Calculated properties

interstitial H near the interface of SiO2 on Si0.5Ge0.5(001) strained to Si, 1.1 Å into the amorphous SiO2 from interface 2, bonded to 2 Si at charge +1, bonded to 1 Si at charge -1 by r²SCAN (remark: one site in one model; one charge is only metastable; its rebonding leaves an atom further out short of a bond; its depth differs with its charge; the same calculation in HSE06 missed its lab check) -> +1/0 CTL relative to the Si0.5Ge0.5 VBM -0.14 eV
quartz (silica) (space group P3221), (P_Si–O_i) defect complex, M_tot = 1 μ_B at q = 0, M_tot = 0 μ_B at q = -1, metastable state at q = -1 by HISS (remark: such values missed their lab check) -> free-to-bound emission linewidth at 0 K (electron capture in charge state 0) 0.73 eV, photoluminescence linewidth at 0 K for recombination of a valence-band hole with the defect in charge state -1 0.70 eV
H-modified Mo(110) (28.6 H nm⁻² added to the bare surface), recoil ejection of MoH2 from the surface, kick along the outward normal to the group MoH2 as a whole, which has 6 Mo-Mo and 5 Mo-H bonds to the surface and whose Mo lies 1.59 Å below the highest atom, 0.84 nm² cell at 0 K, one trajectory after a recoil of 6.639 eV, the departing fragment being the kicked atoms with any ligands that hung on them, less any that have broken away by r²SCAN molecular dynamics -> E_kin,n of the outgoing fragment at 16.19 fs 5.59 eV, E_kin,n of the outgoing fragment at 31.59 fs 4.30 eV, E_kin,n of the outgoing fragment at 49.19 fs 2.86 eV, E_kin,n of the outgoing fragment at 73.39 fs 1.72 eV, E_kin,n of the outgoing fragment at 104.42 fs 0.95 eV, E_kin,n of the outgoing fragment at 145.54 fs 0.64 eV
surface reaction N2H4(ads) → 2 NH2(ads) on Ir(211) with 1.6 preadsorbed acetylacetonate ligands per nm², 1.82 nm² cell, acac: acetylacetonate by r²SCAN+rVV10//rev-vdW-DF2 (remark: the same calculation in rev-vdW-DF2 missed its lab check on clean surfaces' barriers; the layer rearranges into a higher form than its reference, and a lower one may exist; the layer has a lower arrangement that the search missed; the search may have missed a lower arrangement of the layer) -> activation barrier relative to the adsorbed reactant 0.42 eV
diamond cubic Si (space group Fd-3m), Pt on Si's site next to interstitial Li, charge 0, spin 1/2, about C1 symmetry by DD-PBE0 on HSE06 geometries (remark: the ground state is unsure) -> spin population summed over all Li atoms 0.01 electrons, spin population summed over all Pt atoms 0.22 electrons, spin population summed over all Si atoms 0.77 electrons
monoclinic HfO2 (space group P21/c), Lu on Hf's site next to Zr on Hf's site, charge 0, spin 1/2, about C1 symmetry, nucleus: Zr with 7 O at 2.01 to 2.27 Å, part of the defect, 3.8 Å from the atom with the most spin by HSE (remark: the isotropic part is numerically unsure by about 3 MHz; the isotropic part lacks core polarization) -> ⁹¹Zr isotropic hyperfine coupling constant 0.35 MHz
alpha-alumina (space group R-3c), (Ca_Al–Hf_Al) defect complex, charge -2, atom: Hf with 6 O at 2.03 to 2.20 Å and 1 Al at 2.57 Å, part of the defect by r²SCAN ΔSCF (remark: such values missed their lab check, which had only other elements; the frozen core may make Hf's shifts 10 to 20% too large) -> ΔEB(Hf 4f) relative to Hf_Al (q = +1) -3.83 eV, initial-state component of the Hf 4f XPS chemical shift, referenced to hafnium substituting for aluminum in the +1 charge state -3.40 eV, final-state relaxation contribution to the Hf 4f BE shift (reference: Hf on the Al sublattice at charge +1) -0.43 eV
monoclinic InGaZnO4 (IGZO) (space group P2/m), point defect Os_Ga, Ga and Zn ordered in rows, charge 0, spin 3/2, about Cs symmetry, nucleus: Os with 5 O at 1.95 to 2.22 Å, part of the defect and with the most spin by PBEsol on HSE06 geometries (remark: transition-metal guests' couplings missed their lab check; much of the isotropic part may be the PAW potential's error; the PAW potential made test molecules' isotropic parts too large; the orbital term is left out, and may be large; the isotropic part lacks core polarization) -> ¹⁸⁹Os isotropic hyperfine coupling constant 97.5 MHz
monoclinic zirconia (space group P21/c), (Cl_O–Si_Zr) defect complex, ground-state configuration in each charge state by DD-r²SCAN (remark: not checked against measurements) -> P_min (q = -1, EF at VBM), lowest principal value of the elastic dipole tensor Pij (P > 0 for expansion) 2.1 eV, P2 (principal elastic dipole components ordered P1 ≤ P2 ≤ P3, positive = expansive), q = -1, EF = E_VBM 6.5 eV, P1 in the -1 charge state for EF = Ev (elastic dipole principal values ordered P1 ≥ P2 ≥ P3, positive for dilatation of the crystal) 12.3 eV
monoclinic (P21/c) ZrO2 with Sn on 6.25% of the cation sites, clamped to the polar phase's (001) plane at +2% biaxial strain, in its own lowest orientation, one quasi-random Zr30Sn2O64 cell by r²SCAN+rVV10 -> monoclinic β angle 99.2 degrees, cell volume per cation 35.27 Å³, mean biaxial stress (tension positive) 0.1 GPa
amorphous In-Ga-Zn oxide (In:Ga:Zn = 3:2:1), O atom (bonded to 3 In and 1 Zn; 3.37 Å from the defect) at an O vacancy (charge 0; the missing O was bonded to 1 Ga and 3 Zn; nearest metals Zn at 1.6 Å, Ga at 1.7 Å, Zn at 2.3 Å, Zn at 2.5 Å and In at 3.2 Å) by LAK on r²SCAN geometries (remark: such values missed their lab check; a learned potential made the glass) -> oxygen-17 quadrupolar coupling C_Q -2.19 MHz
4H-silicon carbide, (F_C–Ge_Si) defect complex, 4H polytype, +1 charge state, at the C site with 4 Si neighbors at 1.89 Å and the Si site with 4 C neighbors at 1.89–1.90 Å by r²SCAN (remark: such values missed their lab check) -> C 1s initial-state CLS (binding-energy scale, perfect-crystal reference) of one atom at a distance of 2.4 Å from the defect centre 0.73 eV, initial-state Si 2p core-level binding-energy shift relative to the perfect crystal (single atom 2.4 Å from the defect center, lower value of the 2 inequivalent sites at that distance) 0.57 eV, mean Si 2p BE shift vs. defect-free bulk in the initial-state approximation (2 atoms 2.4 Å from the defect centre, higher-valued of 2 groups at this distance) 1.46 eV, initial-state C 1s core-level binding-energy shift relative to the perfect crystal, averaged over 2 atoms 2.8 Å from the defect center 0.38 eV, initial-state C 1s core-level binding-energy shift relative to the perfect crystal (single atom 3.0 Å from the defect center, lower value of the 2 inequivalent sites at that distance) 0.43 eV, initial-state C 1s core-level binding energy shift relative to the pristine crystal for an atom 3.0 Å from the defect center (higher value of 2 inequivalent site types at that distance) 0.49 eV
uncovered (110) face of tungsten, C atom (bonded to 3 C, and to W of the surface) of intact adsorbed (2,4-dimethylpentadienyl)(ethylcyclopentadienyl)ruthenium, adsorbed at an areal density of 0.88/nm² by PBEsol ΔSCF on r²SCAN+rVV10 geometries (remark: not checked against measurements; partly dissociated, with a bond stretched by over 18%) -> core-level C 1s binding-energy shift (relative to C bonded to 3 C and Ru in gaseous Ru(EtCp)(dmpd), 1.43, 1.43, 1.51 and 2.15 Å from its heavy neighbours, after adding the adsorbate-free surface's work function) -1.13 eV
Sn_1 on Rh(110) by GGA-PBEsol -> minimum adatom–Rh distance in the ground-state adsorption geometry 2.68 Å, vertical distance above the outermost atom of the clean surface, at the minimum-energy site 1.44 Å, Bader charge in the ground-state adsorption site 0.47 e, magnitude of the Hirshfeld atomic spin population N↑ − N↓ of the adatom at the minimum-energy site 0.00 Bohr magnetons
a single Pd adatom on a free monolayer of MoS2, with one top S in 16 missing, unreacted with the surface by GGA-PBEsol (remark: the same calculation in r2SCAN+rVV10 missed its lab check) -> Eb = E_slab + E_atom − E_slab+atom 4.58 eV
amorphous oxide of Ga and Zn in the atomic ratio 5:1, Zn atom (bonded to 4 O at 1.94 to 2.11 Å), quenched, defect-free, sample ID 4 by r²SCAN with semicore states (remark: such values missed their lab check; a learned potential made the glass) -> zinc-67 quadrupolar coupling C_Q 23.7 MHz
HCHO(ads) → CH2(ads) + O(ads) on Ru(0001) at a CH2CHCHCH2 precoverage of 2.0 nm⁻², surface cell area 1.02 nm² by harmonic transition-state theory on optB88-vdW//rev-vdW-DF2 (remark: the same calculation in rev-vdW-DF2 missed its lab check on clean surfaces' barriers) -> base-10 logarithm of the forward reaction rate constant in s⁻¹ at 200 °C 3.5, base-10 logarithm of the forward reaction rate constant in s⁻¹ at 300 °C 5.3, base-10 logarithm of the forward reaction rate constant in s⁻¹ at 400 °C 6.5, log10(k_rev/s⁻¹) at 300 °C, per site at unit coverages -2.8
wurtzite GaN (space group P63mc), Sn on Ga's site next to interstitial F, charge +1, spin 1/2, about C1 symmetry, nucleus: Ga with 4 N at 1.94 to 1.95 Å, 1.95 Å from the atom with the most spin by DD-PBE0 on HSE06 geometries (remark: the isotropic part lacks core polarization) -> ⁶⁹Ga isotropic hyperfine coupling -72.3 MHz, ⁶⁹Ga anisotropic hyperfine parameter b (A∥ = a + 2b) -1.78 MHz
SiO2 on Si0.75Ge0.25(001) pseudomorphic to Si, O atom (bonded to 1 H at 1.05 Å and 2 Si at 1.72 to 1.73 Å; bonded to the added H; 4.2 Å into the amorphous SiO2 from the interface) at interstitial H (charge +1; 4.8 Å into the amorphous SiO2 from the interface) in a stack by PBEsol ΔSCF on HSE06 geometries (remark: atoms' shifts narrowly missed their lab check; one small model of the interface; the alloy is an ordered stand-in) -> O 1s binding energy shift relative to the average inside the defect-free amorphous SiO2 2.70 eV, initial-state contribution to the O 1s core-level shift relative to the mean line position inside defect-free amorphous SiO2 2.84 eV, final-state contribution to the O 1s core-level shift relative to the mean line inside defect-free amorphous SiO2 -0.14 eV
GaClF2···SnCl3F product complex formed by gas-phase ligand exchange between GaF3 and SnCl4, S = 0 by ωB97X-D3(BJ) -> r(Ga–F) of the scissile bond 1.92 Å, Ga–F Mayer BO (bond cleaved in the reaction) 0.50, r(Sn–Cl) of the scissile bond 4.61 Å, Sn–Cl Mayer BO (bond cleaved in the reaction) 0.00, d(Ga–Cl) for the bond formed by the reaction 2.10 Å, Ga–Cl Mayer BO (bond made in the reaction) 1.22
zincblende indium phosphide, point defect Mn_In, charge -1, spin 5/2, about Td symmetry, nucleus: P with 1 Mn at 2.48 Å and 3 In at 2.54 Å, 2.48 Å from the atom with the most spin, mean of 4 alike by HSE (remark: the isotropic part lacks core polarization) -> isotropic ³¹P hyperfine coupling constant 5.06 MHz, anisotropic part of the ³¹P hyperfine tensor, (A∥ − a_iso)/2 0.08 MHz
cubic Ta (tantalum) (space group Im-3m), random substitution of tantalum by tin, concentration of 6.0 per 100 host sites, no thermal vibrations, isotropic average by r²SCAN + Kubo-Greenwood on PBEsol geometries -> ρ0 42.7 μΩ-cm, ρ_res/c (c = defect concentration) 7.1 μΩ cm per % of sites
hydroxyl-terminated beta-Ga2O3 (010) surface carrying 5.8 OH/nm² at terminal sites and 5.8 OH/nm² at bridging sites, C atom (in C6H18HfN3; bonded to 3 H and N; one of 6 alike) of the adsorbed product of the step O-H* + Hf(NMe2)4 → O-Hf(NMe2)3* + HNMe2, adsorbed at an areal density of 0.73/nm² by r²SCAN ΔSCF on r²SCAN+rVV10 geometries (remark: not checked against measurements; the product may have lower forms) -> C 1s core-level shift (CLS) vs. C bonded to 3 H and N in gas-phase TDMAH, averaged over 8 such atoms -0.85 eV, initial-state term of the C 1s BE shift, ref. C bonded to 3 H and N in gaseous Hf(NMe2)4 (average of 8 such atoms) -0.04 eV, screening contribution to the C 1s CLS relative to gas-phase TDMAHf (C bonded to 3 H and N, averaged over 8 such atoms) -0.81 eV
an O vacancy with added N near the interface of amorphous Al2O3 on amorphous In3GaZn2O8, 2.6 Å into the amorphous In3GaZn2O8 from interface 1 by HSE (remark: one site in one model; the glass itself may hold the carrier; the defect moves or rebonds away from this site; includes a wider rearrangement of the stack; an unsure charge correction; this method missed its lab check) -> (+5/+4) charge transition level above the a-In3GaZn2O8 VBM 1.69 eV